DFT results

HSE06 hybrid DFT predicts that Al on Ga's site with added H near the interface of amorphous SiO2 on amorphous InGaZnO4 (2.6 Å into the amorphous InGaZnO4 from interface 1) (remark: one site in one model; shallow levels aren't counted) has a stable charge q between the valence and conduction band edges of a-InGaZnO₄ of 1 e.
HSE06 hybrid DFT gives Sn_Ga + H near the interface of amorphous Al₂O₃ on amorphous InGaZnO₄ (within non-crystalline InGaZnO₄, 6.9 Å from interface no. 1) (remark: one site in one model; shallow levels aren't counted; includes a wider rearrangement of the stack) a stable charge q between the valence and conduction band edges of a-InGaZnO₄ of 2 e.
HISS predicts that an O vacancy near the interface of amorphous HfO2 on amorphous InGaZnO4 (5.7 Å into the amorphous HfO2 from interface 1, at a site bonded to 3 Hf) (remark: one site in one model; shallow levels aren't counted; a lower structure may be missing) has a stable charge q between the valence and conduction band edges of a-InGaZnO₄ of 2 e.